α-quartz SiO$_2$, complex formed by an arsenic substitutional on silicon and a fluorine substitutional on oxygen (AsSi–FO), charge +1, spin 1/2, about C1 symmetry, nucleus: O with 1 Si at 1.66 Å and 1 As at 1.72 Å, 1.72 Å from the atom with the most spin / r2SCAN on HSE06 geometries (remark: this charge is never the stable one) / eQV_zz/h at the ¹⁷O nucleus: -7.39 MHz / atomic spin population (Voronoi partitioning): 0.137 electrons
alpha-Al$_2$O$_3$, complex formed by hydrogen in an interstitial position and hydrogen in an interstitial position ($\mathrm{H_{i}}$–$\mathrm{H_{i}}$), charge -1, spin 1/2, about C1 symmetry, nucleus: O with 4 Al at 1.86 to 2.11 Å and 1 H at 2.02 Å, 2.02 Å from the atom with the most spin / r2SCAN on HSE06 geometries (remark: this charge is never the stable one) / eQV_zz/h at the ¹⁷O nucleus: 1.94 MHz / atomic spin population (Voronoi partitioning): 0.060 electrons